Computed values

ScAl7N8 (Cm, No. 8), Sn-for-Al substitution (Sn_Al), ordered alloy, Wyckoff position 2a, coordinated by 4 N at an average distance of 1.91 Å by HSE (remark: a charge may not be stable; the host's gap may be too narrow; this method missed its lab check) → transition level above valence band (-1/-2) 5.20 eV, transition level below conduction band (-1/-2) 0.18 eV
gas-phase dissociative ionization e⁻ + HfH(iPr)3 → HfH(iPr)2 + iPr⁺ + 2 e⁻ by PBE0-D3(BJ)//ωB97X-D3(BJ) (remark: not checked against measurements) → thermochemical threshold energy at 0 K 10.45 eV
zinc- and titanium-codoped wurtzite GaN, with 16.7% and 16.7% of cation sites occupied, respectively, fully relaxed, single Ga32Zn8Ti8N48 SQS by GGA-PBEsol (remark: the same calculation in HSE06 missed its lab check) → computed band gap (counting any defect levels) 1.3 eV
surface decomposition of CH3CH2CH2CH3* to CH3CH2CH2CH2* + H* on the Si termination of TiSi2(111) in the C54 phase by RPBE//rev-vdW-DF2 (remark: not checked against measurements) → reaction energy (each species adsorbed separately) 0.44 eV
clean RuSi(110) surface (CsCl-type structure), 1×1 surface unit cell by r²SCAN (remark: not checked against measurements) → fraction of electrons reflected into another band 0.15
Ca/Ti co-doped rocksalt AlN with 16.7% Ca and 16.7% Ti on the cation sites, fully relaxed, single Al32Ca8Ti8N48 SQS by r²SCAN (remark: not checked against measurements) → lattice constant a 4.242 Å
beta-trisilicon tetranitride (P63/m, No. 176), Mg–C complex (Mg_Si–C_N), charge -1, on the N site with 3 Si at 1.73 Å, atom: Si with 3 N at 1.73 to 1.76 Å and 1 C at 1.82 Å, 1.8 Å from the defect by r2SCAN ΔSCF (remark: such values missed their lab check; the frozen core may make Si's shifts 10 to 20% too large) → core-level Si 2p binding-energy shift (relative to the perfect crystal) -0.92 eV, initial-state part of the Si 2p shift (relative to the perfect crystal) -0.78 eV, final-state (screening) part of the Si 2p shift (relative to the perfect crystal) -0.14 eV
surface reaction Al(N(CH3)2)(acac)(ads) → Al(N(CH3)2)(ads) + acac(ads) on CoAl(110) with Al/Co termination, acac: acetylacetonate by harmonic transition-state theory on optB88-vdW//rev-vdW-DF2 (remark: the same calculation in rev-vdW-DF2 missed its lab check on barriers; DFT didn't follow the whole path) → log10 of the forward rate constant in s⁻¹ (200 °C) 0.5, log10 of the forward rate constant in s⁻¹ (300 °C) 2.6, log10 of the forward rate constant in s⁻¹ (400 °C) 4.1, log10 of the backward rate constant in s⁻¹ (300 °C, per site at unit coverages) 10.3
InGaZnO4 with an amorphous structure, Zn atom (bonded to 4 O; 2.91 Å from the defect) at an O vacancy holding one H (charge -1; as H on metal; the missing O was bonded to 1 Ga and 2 Zn; nearest metals Zn at 1.9 Å, Ga at 2.0 Å, Zn at 2.1 Å, Ga at 2.6 Å and Zn at 2.9 Å) by HSE06 on r2SCAN geometries (remark: such values missed their lab check; a learned potential made the glass; metals trap two of the electrons, and in HSE06 such forms are almost never as stable as charge +1; includes a lasting rearrangement of the glass) → quadrupole coupling C_Q of ⁶⁷Zn -9.4 MHz
aqueous [VOF(H2O)4]⁺, distorted octahedral, doublet by ωB97M-V/SMD//B3LYP-D4 with no outer waters → Wiberg bond order from V to F 0.58, Wiberg bond order from V to oxo 2.09, lowest Wiberg bond order from V to water 0.16, highest Wiberg bond order from V to water 0.33
MeOH adsorbed on amorphous Al2O3 with 7.2 F per nm², coverage 0.90 per nm², intact by HSE06-D3//r2SCAN+rVV10 (remark: not checked against measurements; one small patch, and a learned potential made the glass; the surface is metastable, as it has a lower form) → adsorption energy (negative if bound) -1.49 eV
amorphous In-Ga-Zn oxide (In:Ga:Zn = 2:2:1), O atom (bonded to 2 In and 1 Ga at 1.81 to 2.45 Å), defect-free, quenched sample 6 by HSE06 on r2SCAN geometries (remark: such values missed their lab check; a learned potential made the glass) → quadrupole coupling C_Q of ¹⁷O 4.73 MHz
bare monoclinic HfO2(001), O atom (in C2H3O; bonded to C, and to Hf of the surface) of reacted acetic acid (split into C2H3O (on Hf and O) and OH (on Hf)), coverage 0.95 per nm² by HSE06 ΔSCF on r2SCAN+rVV10 geometries (remark: its lab check passed, but had no case like this; the surface is metastable, as it has a lower form; other products may be lower) → core-level O 1s binding energy (from the vacuum level of the adsorbate-free surface, calibrated to one measured line) 538.13 eV, core-level O 1s binding-energy shift (relative to the substrate's own line) 2.08 eV
wurtzite AlN (P63mc), O on N's site next to a vacancy of N, in its lowest form at each charge by HSE (remark: not checked against measurements) → change in formation energy at a hydrostatic volume change of -1.5% (charge -1, Fermi level at the valence band top) 30 meV, change in formation energy at a hydrostatic volume change of +1.5% (charge -1, Fermi level at the valence band top) -44 meV, change in formation energy at -2% biaxial strain in the (001) plane (charge -1, Fermi level at the valence band top) -100 meV, change in formation energy at +2% biaxial strain in the (001) plane (charge -1, Fermi level at the valence band top) -52 meV, change in formation energy at -1% strain under uniaxial stress along [100] in the most favourable orientation (charge -1, Fermi level at the valence band top) -28 meV, change in formation energy at +1% strain under uniaxial stress along [100] in the most favourable orientation (charge -1, Fermi level at the valence band top) -43 meV
N dangling bond bonded to two Si, close to the interface of Si3N4 on polar GaN faces, 1.8 Å into the amorphous Si3N4 from interface 2, the N face, (000-1), of GaN against Si3N4, total charge 0, reaction: among the atoms of N• + H2, a step that breaks N-H and N-H and forms N-H by r²SCAN (remark: one path at one site in one model; the products have a lower arrangement; not checked against measurements) → energy of the final state relative to the neutral dangling bond alone and H2 in the gas 0.01 eV
bare Mo(110), reaction C2H5S* → C2H5* + S* at a full inhibitor layer of ethanethiol (bound by EtSH → C2H5S* + ½ H2; 5.9 per nm²), 1.54 nm² cell by r2SCAN+rVV10 (remark: this method missed its lab check on layers' densities and losses) → activation barrier 0.60 eV